hydroxylated (1-102) surface of α-Al2O3 with OH coverages of 4.1 nm⁻² (terminal) and 4.1 nm⁻² (bridging), C atom (bonded to 3 H and C; 1.6 Å above the adsorbate-free surface's top heavy atom) of intact adsorbed acetylacetone (enol), 0.82 nm⁻² coverage | PBEsol ΔSCF on r²SCAN+rVV10 geometries (remark: at best metastable, as a reacted form is lower) | EB(C 1s) (adsorbate-free surface E_vac = 0, calibrated to one experimental line): 290.06 eV
bare β-Si3N4(0001), C atom (bonded to 3 H and N; C-N 1.48 Å; one of 4 alike) of intact adsorbed ZrCp(NMe2)3, coverage 0.67 per nm² | r²SCAN ΔSCF on r²SCAN+rVV10 geometries (remark: its lab check passed, but had no case like this; the surface is metastable, as it has a lower form; partly dissociated, with a bond stretched by over 18%) | EB(C 1s) (adsorbate-free surface E_vac = 0, calibrated to one experimental line): 290.67 eV
HfO2(-111) (monoclinic, hydroxylated, 2.3 terminal OH nm⁻² + 2.3 bridging OH nm⁻²), C atom (bonded to H, O and 2 C; one of 4 alike) of intact adsorbed Hf(OiPr)4, 0.57 nm⁻² coverage | r²SCAN ΔSCF on r²SCAN+rVV10 geometries (remark: its lab check passed, but had no case like this) | EB(C 1s) (adsorbate-free surface E_vac = 0, calibrated to one experimental line): 291.43 eV
α-cristobalite SiO2 (101) with a trimethylsiloxy grafting density of 2.4 nm⁻² and a surface OH density of 2.4 nm⁻², C atom (in a molecule with no bond to the surface; bonded to 3 H and C; one of 6 alike) of intact adsorbed W(NtBu)2(NMe2)2, 0.61 nm⁻² coverage | r²SCAN ΔSCF on r²SCAN+rVV10 geometries (remark: its lab check passed, but had no case like this; one of several forms of this termination) | EB(C 1s) (adsorbate-free surface E_vac = 0, calibrated to one experimental line): 289.23 eV